First-principles data

With r2SCAN, we obtain for the lead rhenium oxide PbRe₂O₈ in #157 an isochoric specific heat at 298 K of 0.289 J/(g K).

Calculations on CsZn4(BO3)3 in P2/c with r2SCAN yield an isochoric specific heat at 298 K of 0.502 J/(g K).

Calculations on Pr2SiO4(CN2) in P-1 with r2SCAN yield an isochoric specific heat at 298 K of 0.417 J/(g K).

With r2SCAN, we obtain for CaAl₉ZrO₁₈B in #176 an isochoric specific heat at 298 K of 0.715 J/(g K).

With r2SCAN+U+rVV10, we obtain for FeSb₂F₈ in #2 an isochoric specific heat at 298 K of 0.529 J/(g K).

Calculations on the copper mercury oxide Cu₂HgO₄ in #141 with r2SCAN yield an isochoric specific heat at 298 K of 0.342 J/(g K).

With r2SCAN, we obtain for AgZnF4 in P21/c an isochoric specific heat at 298 K of 0.530 J/(g K).

Calculations on SrSn2Cl6·5H2O in C2/c with r2SCAN+rVV10 yield an isochoric specific heat at 298 K of 0.651 J/(g K).

Calculations on ordered Zr₀.₅Ti₀.₅S₃ in #6 with r2SCAN+rVV10 yield an isochoric specific heat at 298 K of 0.527 J/(g K).

With r2SCAN+rVV10, we obtain for Cu2MgSiTe4 in I-42m an isochoric specific heat at 298 K of 0.272 J/(g K).

Calculations on cubic BaCl₂ with r2SCAN+rVV10 yield an isochoric specific heat at 298 K of 0.347 J/(g K).

Calculations on VSbP₂O₈ in #11 with r2SCAN+U yield an isochoric specific heat at 298 K of 0.546 J/(g K).

With r2SCAN, we obtain for Sr3CaSn4O12 in Pm an isochoric specific heat at 298 K of 0.414 J/(g K).

With r2SCAN+U, we obtain for the calcium cobalt vanadium oxide CaCo₃V₄O₁₂ in #1 an isochoric specific heat at 298 K of 0.627 J/(g K).

Calculations on the potassium lithium europium fluoride K₅Li₂EuF₁₀ in #62 with r2SCAN yield an isochoric specific heat at 298 K of 0.719 J/(g K).

With r2SCAN, we obtain for CdRbPO₄ in #11 an isochoric specific heat at 298 K of 0.437 J/(g K).